bcc Fe [Im-3m], W substituting for Fe, 1 in 32 by PET-OMat-S (machine-learned potential) → energy of substitution 0.08 eV
Ti5TaN6 [No. 12], He_i^0 center, 36-atom supercell by r²SCAN+SOC → electronic DOS in a window of about ±0.4 eV centered on the Fermi energy 0.411 states/eV per atom
Ca2PtPd3Si4 [No. 21], Bi_Si center (site 3 of 3), substituted fraction x = 1/12 by r2SCAN meta-GGA → electronic DOS in a window of about ±0.4 eV centered on the Fermi energy 0.400 states/eV per atom
AgSbSeS2 [No. 8] by r²SCAN+D3(BJ) (remark: doubtful: it includes the strain energy of another functional's geometry) → mixing energy relative to AgSbSe3 and AgSbS3 in the C2/m structure 9.537 meV/atom
MoTe2 [No. 11] by rVV10 → electronic DOS in a window of about ±0.4 eV centered on the Fermi energy 0.384 states/eV per atom
PbVO3Cl [Pnma], (001) surface, 3.6 Å film by PET-MAD-S 1.6 (machine-learned potential) → E_surf 0.29 J m⁻²
MgCdS2 [No. 160], (11-20) surface plane, d_slab = 10.2 Å by HISS → ionization potential (IP) 7.05 eV
CuPd6AuSn4 [No. 164] by rev-vdW-DF2 → electronic DOS in a window of about ±0.4 eV centered on the Fermi energy 0.361 states/eV per atom
LuPo [No. 225], (110) surface plane, d_slab = 13.0 Å by r²SCAN+SOC → work function Φ 3.33 eV
β-Mg2V2O7, As_O center (site 2 of 7), 3.57% As doping by HSE06 hybrid DFT (remark: doubtful) → calculated widest gap in the density of states around EF 1.992 eV
BaZnIn6 [P4/mmm], neutral Ba interstitial, 32-atom cell by HSE06 hybrid DFT → electronic DOS in a window of about ±0.4 eV centered on the Fermi energy 0.288 states/eV per atom
Ti2FePt [No. 123], (110) surface plane, d_slab = 10.1 Å by rev-vdW-DF2 → work function Φ 4.45 eV
LaPt [No. 225], (110) surface plane, d_slab = 16.8 Å by r2SCAN meta-GGA → nearest-neighbor distance averaged over all atoms 2.929 Å, separation of the film's two opposite outermost atomic planes 14.84 Å, shortest nearest-neighbor distance 2.855 Å
Ti2TaSi6 [No. 21], Nb_Ta center, substituted fraction x = 1/4 by DFT (PBEsol) → electronic DOS in a window of about ±0.4 eV centered on the Fermi energy 0.321 states/eV per atom
Pt6Ni5Zn [Immm], (001) surface, 5.7 Å film by r2SCAN meta-GGA → electronic DOS in a window of about ±0.2 eV centered on the Fermi energy 1.091 states/eV per atom, spin polarisation near the Fermi level -63.16 %, largest single-site spin moment (m_max) 1.042 μ_B
BaSrGeO4 [No. 11], Ba_i^0 center, supercell size: 28 atoms, reference: pure elements by SevenNet-l3i5 (machine-learned potential) → defect formation energy 0.98 eV
pyrite-type PdN2, Br_N center, substituted fraction x = 1/32 by DFT (PBEsol) (remark: doubtful) → energy of substitution 3.05 eV
Al5P3As2 [No. 5], (100) surface plane, d_slab = 13.2 Å by HSE06 hybrid DFT → ionization potential (IP) 5.48 eV
Hg2ZnS3 [No. 36], (010) surface plane, d_slab = 7.0 Å by r2SCAN meta-GGA → electron affinity (EA) 4.45 eV
Hf3Ti2C5 [Immm], neutral Hf vacancy (site 2 of 2), 30-atom cell, from the pure elements by PET-OMAD-S (machine-learned potential) → defect formation energy 9.68 eV
KIrS2, (11-20) film, about 11 Å thick (on the ordered crystal's own axes), with Ag for the outermost K by optPBE-vdW → ionization potential (IP) 5.24 eV
SrMgCu2Ga2 [No. 164], (11-20) surface plane, d_slab = 4.3 Å by r2SCAN meta-GGA → E_surf 0.97 J m⁻²
TiNi2Al [No. 194] by r²SCAN+SOC → electronic DOS in a window of about ±0.4 eV centered on the Fermi energy 0.635 states/eV per atom
VNi [No. 123], (110) surface plane, d_slab = 5.3 Å by HSE06 hybrid DFT → work function Φ 4.27 eV
Ti3Sb [No. 221], (111) surface plane, d_slab = 4.7 Å by HSE06 hybrid DFT → work function Φ 4.11 eV
In2PAs [Pmm2], neutral In vacancy (site 2 of 5), 32-atom cell, from the pure elements by N12 (remark: doubtful) → defect formation energy 4.16 eV
CoPt2Ni9 [No. 123], Mn_Pt center, substituted fraction x = 1/8 by DFT (PBEsol) → energy of substitution 0.10 eV
Rb2CrF5 [P4/mmm] by v2-sregTM → calculated widest gap in the density of states around EF 2.245 eV, calculated highest occupied to lowest unoccupied eigenvalue gap 2.245 eV
ZnGa2SiAs4 [No. 121], In_Ga center, substituted fraction x = 1/10 by SG4 (remark: doubtful: it includes the strain energy of another functional's geometry) → energy of substitution 0.41 eV
RbKCdSn [No. 38] by PBEsol+D3 → ΔHf -0.19 eV atom⁻¹
LiTaCoAl [F-43m], neutral Li-on-Ta antisite, 32-atom cell by DFT (PBEsol) (remark: doubtful: the moment doesn't fit the electron count, so bands are partly filled on this k-mesh) → cell spin magnetic moment 2.666 μ_B, largest single-site spin moment (m_max) 0.269 μ_B
MgPtNiAl [No. 216], (110) surface plane, d_slab = 8.5 Å by r2SCAN meta-GGA → work function Φ 4.42 eV